First-principles data

Crystal & Symmetry & System & Method & Remark & Result \\
\hline
zinc-blende ZnS & F$\bar{4}$3m, No. 216 & - & DFT-HSE06 & - & magnetic moment per atom 0.00 Bohr magnetons per atom \\
monoclinic VZr$_{15}$Si$_{16}$ & Cm, No. 8 & - & DFT-r2SCAN & - & shear elastic modulus 97 GPa; Young's modulus 238 GPa \\
orthorhombic GaScN$_2$ & Pna2$_1$, No. 33 & - & HSE06 with spin-orbit coupling where it matters, at 300 K & - & m*$_{DOS}$,e (HSE06) 2.28 m0 \\
tetragonal CaSrO$_2$ & P4/mmm, No. 123 & - & DFT-r2SCAN & - & theoretical density 4.25 g/cm³; E$_{hull}$ (compound itself excluded from the hull) 54 meV atom⁻¹; atomisation energy per atom 5.43 eV atom⁻¹ \\
monoclinic Sc$_3$BiS$_6$ & P2$_1$/m, No. 11 & (20$\bar{1}$)-oriented surface & band alignment in G0W0 (on r2SCAN's bands) & about 0.8 eV more on a face of like energy & G0W0 ionization potential 6.51 eV; G0W0 electron affinity of the most stable surface 3.77 eV \\
hexagonal Hf$_5$Si$_3$N & P6$_3$/mcm, No. 193 & - & DFT-r2SCAN & - & atomic volume 16.1 A^3/atom \\
tetragonal Co$_3$Fe$_2$ & I4/mmm, No. 139 & (110)-oriented surface & BEEF-vdW, on RPBE's structures & - & E$_{ads}$(O) from BEEF-vdW -0.55 eV \\
tetragonal Ni$_2$LiP$_2$ & I4/mmm, No. 139 & - & DFT-r2SCAN & - & E$_{form}$ -0.65 eV atom⁻¹ \\